DFT results

| Formula | Symmetry | System | Functional | Remark | Result | observed |
|---|---|---|---|---|---|---|
| SrCaMgSe$_{3}$ | C2/c, No. 15 | - | evGW@r2SCAN | - | calculated minimum vertical band gap 3.999 eV | - |
| CaCdH$_{2}$O$_{2}$F$_{2}$ | Pm, No. 6 | - | DFT-HSE06 | - | calculated minimum vertical band gap 5.057 eV | - |
| NbRuP | F$\bar{4}$3m, No. 216 | - | DFT-HSE06 | - | calculated minimum vertical band gap 2.485 eV; hole effective mass (harmonic mean over directions) 0.557 m0; Voigt–Reuss–Hill shear modulus 85.21 GPa; VRH-averaged elastic modulus E 227.2 GPa; elastic stiffness coefficient c$_{11}$ 312.3 GPa; elastic stiffness coefficient c$_{12}$ 184.2 GPa | - |
| ordered Sn$_{0.25}$Ge$_{0.75}$S$_{2}$ | P$\bar{4}$, No. 81 | - | DFT-PBEsol | - | calculated minimum vertical band gap 2.201 eV | - |
| W$_{2}$CrSe$_{4}$Te$_{2}$ | P3m1, No. 156 | -3.6% [0001] uniaxial strain, lateral dimensions fixed | LDA+U | not the ground state; doubtful | calculated minimum vertical band gap 0.829 eV | - |
| ZnS | P3m1, No. 156 | shear strain of +5.4% between the [0001] and [1$\bar{1}$00] directions | DFT (LDA) | - | calculated minimum vertical band gap 1.817 eV | unstrained ZnS (zinc blende, F-43m): band gap 3.68 eV (direct, bulk) |
| SrPtTeO$_{6}$ | P312, No. 149 | (0001) plane strained biaxially by -1.5% | DFT (LDA) | - | calculated minimum vertical band gap 2.727 eV | - |
| hexagonal CdSe | - | -2.25% [11$\bar{2}$0] uniaxial strain, lateral dimensions fixed | DFT-HSE06 | - | calculated minimum vertical band gap 1.550 eV | unstrained CdSe (hexagonal, P63mc): band gap 1.7 eV |
| ordered Sc$_{0.75}$Ga$_{0.25}$N | I4/mmm, No. 139 | P = 2.5 GPa | DFT-HSE06 | - | calculated minimum vertical band gap 1.613 eV | - |
| CaZn$_{2}$P$_{2}$ | P$\bar{3}$m1, No. 164 | +4.5% [11$\bar{2}$0] uniaxial strain, lateral dimensions fixed | DFT-PBEsol | - | calculated minimum vertical band gap 0.714 eV | - |
| ordered Sn$_{0.5}$Si$_{0.5}$PbO$_{4}$ | Immm, No. 71 | using the SnGe$_{2}$SiO$_{8}$ cell parameters | DFT-HSE06 | - | calculated minimum vertical band gap 3.866 eV | - |
| HgI$_{2}$ | Cmc2$_{1}$, No. 36 | P = 0.5 GPa | HSE06+D3 | - | calculated minimum vertical band gap 3.183 eV | HgI2 (tetragonal (red), P42/nmc) at ambient pressure: band gap 2.1 eV (single crystal) |
| AgCuHgSiTe$_{4}$ | I$\bar{4}$, No. 82 | - | HSEsol | - | calculated minimum vertical band gap 0.742 eV; hole effective mass (harmonic mean over directions) 0.179 m0 | - |
| Cs$_{2}$SrPb$_{2}$Se$_{4}$ | C2/m, No. 12 | - | r2SCAN+rVV10 | - | calculated minimum vertical band gap 1.424 eV | - |
| ordered AlTe$_{0.5}$Se$_{0.5}$ | R3m, No. 160 | using the Ga$_{2}$TeSe cell parameters | rev-vdW-DF2 | - | calculated minimum vertical band gap 0.869 eV | - |
| CdZn$_{6}$O$_{7}$ | R3m, No. 160 | - | DFT-HSE06 | - | calculated minimum vertical band gap 1.642 eV | - |
| RbTe | Pbam, No. 55 | using the CsTe cell parameters | DFT-HSE06 | - | calculated minimum vertical band gap 1.644 eV | - |
| Y2SnMoO8 | I-4 | - | AM05 | - | calculated minimum vertical band gap 2.623 eV | - |
| LiHgBr$_{3}$ | C2/m, No. 12 | (001) plane strained biaxially by -0.5% | sX-LDA | - | calculated minimum vertical band gap 2.731 eV | - |
| YLu$_{3}$C$_{2}$F$_{4}$ | Cm, No. 8 | - | DFT-HSE06 | - | calculated minimum vertical band gap 1.897 eV | - |
| TlScF6 | R-3 | - | DFT-HSE06 | - | calculated minimum vertical band gap 6.313 eV | - |
| PbFBr | P4/nmm, No. 129 | - | DFT-HSE06 | - | calculated minimum vertical band gap 3.601 eV | - |
| GeGa$_{2}$O$_{4}$ | Ama2, No. 40 | (010) plane strained biaxially by +2%, remaining dimensions unchanged | DFT-HSE06 | - | calculated minimum vertical band gap 4.651 eV | - |
| herzenbergite (SnS) | - | (010) plane strained biaxially by -3.6%, remaining dimensions unchanged | DFT-r2SCAN | - | calculated minimum vertical band gap 1.137 eV | unstrained SnS (orthorhombic, Pnma): smallest direct gap 1.3 eV (approximate) |